Computed values

We ran r²SCAN+rVV10 on a surface N atom (bonded to 5 Ti, and to Si of the adsorbate; 0.2 Å above the adsorbate-free surface's top heavy atom) beside intact adsorbed SiHCl3 on clean TiN(100) surface (adsorbed at an areal density of 0.86/nm²) (remark: at best metastable, as a reacted form is lower) and found that its shortest bond length N-Ti is 2.23 Å, its longest bond length N-Ti is 2.27 Å and its bond length N-Si (to the adsorbate) is 1.72 Å.